Calculated properties

Task: estimate the a learned potential (on structures that it relaxed and DFT didn't) result for Sc5S6 in C2/m (ion: He, by: interstitial, directions: 1).
Answer: ML-potential diffusion barrier for interstitial helium along the most favourable path 2.67 eV